the gas-phase dissociation Mg(NH2)(NEt2) → Mg(NEt2) + NH2 by B2GP-PLYP-D3(BJ)//ωB97X-D3(BJ) (remark: not checked against measurements) => bond dissociation energy D_0 3.60 eV